DFT results

* aluminium antimonide, niobium on the aluminum site: r²SCAN+rVV10 nearest-neighbour distance d$_{NN}$ of Nb (neighbour: Sb), charge +1 2.73 Å, distance of the Nb atom from the lattice site, charge +1 0.14 Å, nearest-neighbour distance d$_{NN}$ of Nb (neighbour: Sb), charge 0 2.75 Å, distance of the Nb atom from the lattice site, charge 0 0.09 Å, nearest-neighbour distance d$_{NN}$ of Nb (neighbour: Al), charge -1 2.83 Å, distance of the Nb atom from the lattice site, charge -1 2.50 Å